First-principles data

PBEsol gives Fe2Co4Ni3Pd (space group P1) an average distance between Pd and its 12 nearest neighbours of 2.529 Å.
r2SCAN predicts that monoclinic Cu2Ni3Pd2 (space group Cm, No. 8) has an average distance between Pd and its 12 nearest neighbours of 2.606 Å and an average distance between Ni and its 12 nearest neighbours of 2.579 Å.
PBEsol gives orthorhombic Co5Pd3 (space group Amm2, No. 38) an average distance between Pd and its 12 nearest neighbours of 2.593 Å.
r2SCAN gives Y3AgPd2Si2Ge (space group Amm2) an average distance between Pd and its 12 nearest neighbours of 3.000 Å.
r2SCAN predicts that monoclinic Pd3Pt3AlIn (space group C2/m, No. 12) has an average distance between Pd and its 12 nearest neighbours of 2.790 Å and an average distance between Pt and its 12 nearest neighbours of 2.790 Å.